Formula  System  Theory  Remark  Result
oxygen vacancy in amorphous In–Ga–O (In:Ga = 3:1)  number of atoms: 180, sample index: 6  HSE06 + transition-state theory with r2SCAN prefactors  a learned potential made the glass; not checked against measurements; corrected for the glass's own relaxation  log10 of the diffusivity's Arrhenius prefactor in cm²/s (charge +2, 100 to 400 °C) -1.1
interstitial H in amorphous In-Ga-Zn oxide (In:Ga:Zn = 1:1:2)  162-atom sample no. 1  DD-PBE0 + transition-state theory with r2SCAN prefactors  a learned potential made the glass; the activation energy is too high, to judge by measurements  log10 of the diffusivity's Arrhenius prefactor in cm²/s (charge +1, 100 to 400 °C) -1.3
hydrogen interstitial in melt-quenched amorphous InGaZnO4 (3 K/ps)  number of atoms: 168, sample index: 2  DD-PBE0 + transition-state theory with r2SCAN prefactors  a learned potential made the glass; the activation energy is too high, to judge by measurements  log10 of the diffusivity's Arrhenius prefactor in cm²/s (charge +1, 100 to 400 °C) -1.2
interstitial H in amorphous In-Zn oxide (In:Zn = 2:1)  168-atom sample no. 5  DD-PBE0 + transition-state theory with r2SCAN prefactors  a learned potential made the glass; the activation energy is too high, to judge by measurements  log10 of the diffusivity's Arrhenius prefactor in cm²/s (charge +1, 100 to 400 °C) -0.9
oxygen vacancy in amorphous In–Ga–O (In:Ga = 2:1)  number of atoms: 180, sample index: 8  HISS + transition-state theory with r2SCAN prefactors  a learned potential made the glass; not checked against measurements  log10 of the diffusivity's Arrhenius prefactor in cm²/s (charge +2, 100 to 400 °C) -0.6
oxygen vacancy in amorphous In–Zn–O (In:Zn = 1:1)  number of atoms: 162, sample index: 4  HSE06 (relaxed in HSE06) + transition-state theory with r2SCAN prefactors  a learned potential made the glass; not checked against measurements  log10 of the diffusivity's Arrhenius prefactor in cm²/s (charge +2, 100 to 400 °C) -1.5
interstitial hydrogen in amorphous indium gallium zinc oxide (In:Ga:Zn = 4:2:3)  number of atoms: 168, sample index: 1  HSE06 (relaxed in HSE06) + transition-state theory with r2SCAN prefactors  a learned potential made the glass; the activation energy is too high, to judge by measurements  log10 of the diffusivity's Arrhenius prefactor in cm²/s (charge +1, 100 to 400 °C) -0.2
interstitial hydrogen in amorphous indium gallium zinc oxide (In:Ga:Zn = 4:1:1)  number of atoms: 174, sample index: 1  r2SCAN + transition-state theory  a learned potential made the glass; the activation energy is too high, to judge by measurements  log10 of the diffusivity's Arrhenius prefactor in cm²/s (charge +1, 100 to 400 °C) -0.9
interstitial hydrogen in amorphous indium gallium zinc oxide (In:Ga:Zn = 2:1:2)  number of atoms: 161, sample index: 2  DD-PBE0 + transition-state theory with r2SCAN prefactors  a learned potential made the glass; the activation energy is too high, to judge by measurements  log10 of the diffusivity's Arrhenius prefactor in cm²/s (charge +1, 100 to 400 °C) -0.5
interstitial hydrogen in amorphous indium gallium zinc oxide (In:Ga:Zn = 2:1:1)  number of atoms: 171, sample index: 6  HSE06 (relaxed in HSE06) + transition-state theory with r2SCAN prefactors  a learned potential made the glass; the activation energy is too high, to judge by measurements  log10 of the diffusivity's Arrhenius prefactor in cm²/s (charge +1, 100 to 400 °C) -1.7